Task: estimate the r2SCAN+rVV10 result for Sr₂NiRhGe₂ (strontium nickel rhodium germanide) [#72].
Answer: CIELAB lightness L* 73, CIELAB a* 7, colour coordinate b* 13 and C* value in CIELAB color space 14

Q: What does DFT-r2SCAN give for intermetallic ScMg₄Pd₅ [#123]?
A: The CIELAB lightness L* is 82, the CIELAB a* is 1, the colour coordinate b* is 10 and the C* value in CIELAB color space is 10.

Task: estimate the DFT-r2SCAN result for La2YCu2 [P4/mbm].
Answer: CIELAB lightness L* 80, CIELAB a* 0.00, colour coordinate b* 7 and C* value in CIELAB color space 7

Task: estimate the DFT-r2SCAN result for intermetallic Mn₃Rh₄Sn [#139].
Answer: CIELAB lightness L* 77, CIELAB a* -1, colour coordinate b* 9 and C* value in CIELAB color space 9

Task: estimate the DFT-r2SCAN result for AgAuSe (silver gold selenide) [#12].
Answer: CIELAB lightness L* 66, CIELAB a* 3, colour coordinate b* -1 and C* value in CIELAB color space 3

Task: estimate the DFT-r2SCAN result for La₂Pt₄Sn₃Sb (lanthanum platinum tin antimonide) [#115].
Answer: CIELAB lightness L* 76, CIELAB a* 1, colour coordinate b* 11 and C* value in CIELAB color space 11

Q: What does DFT-r2SCAN give for La₂RuCuN (lanthanum ruthenium copper nitride) [#123]?
A: The CIELAB lightness L* is 80, the CIELAB a* is -2, the colour coordinate b* is 12 and the C* value in CIELAB color space is 12.

Task: estimate the DFT-r2SCAN result for intermetallic Ca₂Pd₃AgSn₄ [#115].
Answer: CIELAB lightness L* 84, CIELAB a* -2, colour coordinate b* 21 and C* value in CIELAB color space 21

Q: What does DFT-r2SCAN give for Pa₂NiC₂ (protactinium nickel carbide) [#139]?
A: The CIELAB lightness L* is 75, the CIELAB a* is -1, the colour coordinate b* is 1 and the C* value in CIELAB color space is 1.

Q: What does r2SCAN+rVV10 give for SrZrAs₂ (strontium zirconium arsenide) [#160]?
A: The CIELAB lightness L* is 62, the CIELAB a* is 9, the colour coordinate b* is 1 and the C* value in CIELAB color space is 9.

Task: estimate the DFT-r2SCAN result for SrAl₂Si₂ (strontium aluminum silicide) [#62].
Answer: CIELAB lightness L* 77, CIELAB a* 1, colour coordinate b* -4 and C* value in CIELAB color space 4

Q: What does DFT-r2SCAN give for Nb2MnCo9 [P4/mmm]?
A: The CIELAB lightness L* is 83, the CIELAB a* is 0.00, the colour coordinate b* is -1 and the C* value in CIELAB color space is 1.

Q: What does DFT-r2SCAN give for intermetallic MgHf₂Pt₉ [#123]?
A: The CIELAB lightness L* is 82, the CIELAB a* is 0.00, the colour coordinate b* is -2 and the C* value in CIELAB color space is 2.

Task: estimate the DFT-r2SCAN result for ScAg3 [Pmmn].
Answer: CIELAB lightness L* 77, CIELAB a* 1, colour coordinate b* 13 and C* value in CIELAB color space 13

Q: What does DFT-r2SCAN give for YbSi₃ (ytterbium silicide) [#139]?
A: The CIELAB lightness L* is 83, the CIELAB a* is -1, the colour coordinate b* is 2 and the C* value in CIELAB color space is 2.

Q: What does DFT-r2SCAN give for HoRuSi (holmium ruthenium silicide) [#62]?
A: The CIELAB lightness L* is 74, the CIELAB a* is 3, the colour coordinate b* is 2 and the C* value in CIELAB color space is 3.